DFT results

crystal  symmetry  method  remark  enthalpy of formation [eV/atom]
Ba6AlBiSb  P-6  r2SCAN-L  doubtful: it includes the strain energy of another functional's geometry  -0.69
tetragonal K₃SiH₇  P4/mbm, #127  r2SCAN  -  -0.25
InPS3  Immm  PBEsol  -  -0.27
tetragonal Ba₂Ga₇Sn  P-4m2, #115  r2SCAN  -  -0.48
tetragonal PdNiSi  P4/nmm, #129  PET-OMat-S (machine-learned potential)  -  -0.66
tetragonal CaCoGe  P4/nmm, #129  r2SCAN  -  -0.41
tetragonal Mg₄ScSe₅  I4/mmm, #139  HSE06  doubtful: it includes the strain energy of another functional's geometry  -1.44
tetragonal Cu₂AuAl  P4/mmm, #123  PBEsol  -  -0.20
tetragonal Ba₄ZnCd  P4/nmm, #129  r2SCAN  doubtful: it includes the strain energy of another functional's geometry  -0.19
monoclinic Mg₂Zn₄Se₄TeS  Cm, #8  HSE06  doubtful: it includes the strain energy of another functional's geometry  -0.99
trigonal Co₅Si  P-3m1, #164  MACE-MPA-0 (machine-learned potential)  -  -0.14
PtMoS4  C2/m  MACE-MPA-0 (machine-learned potential)  doubtful: it includes the strain energy of another functional's geometry  -0.32
LiMgSc8Cu2Zn4  P2/m  PBEsol  -  -0.24
Sr4Ni3AuIn4  Pm  r2SCAN  -  -0.39
rhombohedral Sc₄AuAg₂Al  R-3m, #166  HSE06  -  -0.51
monoclinic TaPtSe₃Te  Cm, #8  r2SCAN+D3(BJ)  -  -0.52